Computed values

MoF6 adsorbed on Ru(0001), with a full layer of H in fcc hollows (1.01 nm² cell, gas at 10 Pa) was studied in transition-state theory on r2SCAN+rVV10 (remark: not checked against measurements; a structure isn't fully relaxed; another reaction may be faster), where its log10 of the equilibrium fractional coverage by the intact molecule, ignoring reactions (250 °C) equals -6.0.

Within transition-state theory on HSE06-D3(BJ)//r2SCAN+rVV10, tetraisopropoxohafnium adsorbed on a full inhibitor layer of bis(dimethylamino)dimethylsilane (bound by SiMe2(NMe2)2 + H* → SiC4H12N* + C2H7N; 1.7 per nm²) on amorphous HfO2 with 6.7 OH per nm² (1.19 nm² cell, gas at 10 Pa) (remark: not checked against measurements; crowded by its periodic images; one patch of a glass that a learned potential made; with estimated vibrations) is found to have a log10 of the equilibrium fractional coverage by the intact molecule, ignoring reactions (250 °C) of -5.8.

Hydridodimethylaluminium adsorbed on a full inhibitor layer of aniline (bound by aniline → C6H6N* + ½ H2; 4.5 per nm²), less one molecule per cell, on clean TiN(100) surface (1.78 nm² surface unit cell) was studied in transition-state theory on r2SCAN+rVV10 (remark: not checked against measurements; with estimated vibrations), where its Arrhenius activation energy of molecular desorption (250 °C) equals 1.93 eV, its log10 of the prefactor of molecular desorption in s⁻¹ (250 °C) equals 19.9, its log10 of the rate constant of molecular desorption in s⁻¹ (150 °C) equals -3.1, its log10 of the rate constant of molecular desorption in s⁻¹ (250 °C) equals 1.3 and its log10 of the rate constant of molecular desorption in s⁻¹ (350 °C) equals 4.3.

The reaction HfCp(NMe2)3 → C11H22HfN3* + H* (by C-H scission; HfCp(NMe2)3 = (cyclopentadienyl)tris(dimethylamido)hafnium) at a full inhibitor layer of butyltrihydroxysilane (bound by Si(nBu)(OH)3 → SiC4H11O3* + ½ H2; 5.4 per nm²), less one molecule per cell, on bare W(110) (1.48 nm² cell, gas at 10 Pa) was studied in transition-state theory on rev-vdW-DF2//r2SCAN+rVV10 (remark: not checked against measurements; from a constrained structure, not a true saddle; the reference layer relaxed to a lower form; with estimated vibrations), where its log10 of the rate constant of the reaction from the adsorbed state in s⁻¹ (250 °C) equals -51.4.

The reaction [C6H6N]* + SiH3(NSi2H6) → NSi2H6* + [C6H6N]SiH3 at a full inhibitor layer of aniline (bound by aniline → C6H6N* + ½ H2; 5.4 per nm²), less one molecule per cell, on clean Cu(111) (1.48 nm² supercell, gas pressure 10 Pa) was studied in transition-state theory on rev-vdW-DF2//r2SCAN+rVV10 (remark: not checked against measurements; a higher saddle may lie on the way; from a constrained structure, not a true saddle; the top may be a constrained point on the way into the layer; with estimated vibrations), where its log10 of the rate constant of the reaction from the adsorbed state in s⁻¹ (250 °C) equals -10.5.

Si(NCO)4 adsorbed on a full inhibitor layer of (dimethylamino)trimethylsilane (bound by SiMe3(NMe2) + H* → SiC3H9* + C2H7N; 0.7 per nm²) on methylated a-SiO<sub>2</sub> representing SiOCH, with surface densities of 2.8 nm⁻² for Si-CH<sub>3</sub> and 1.4 nm⁻² for OH (1.45 nm² supercell, gas pressure 10 Pa) was studied in transition-state theory on r2SCAN+rVV10 (remark: not checked against measurements; one patch of a glass that a learned potential made; the slab may have a lower form; with estimated vibrations), where its log10 of the equilibrium fractional coverage by the intact molecule, ignoring reactions (250 °C) equals -7.2.

H2 adsorbed on wurtzite CoO(0001) with 5.7 bridging OH per nm² (a model of cobalt's native oxide), carrying the product of Ru(dmbd)(CO)3 → Ru(dmbd)(CO)2* + CO (1.40 nm² cell, gas at 10 Pa) was studied in transition-state theory on rev-vdW-DF2//r2SCAN+rVV10 (remark: not checked against measurements; this method nearly closes the oxide's gap), where its log10 of the equilibrium fractional coverage by the intact molecule, ignoring reactions (250 °C) equals -8.1.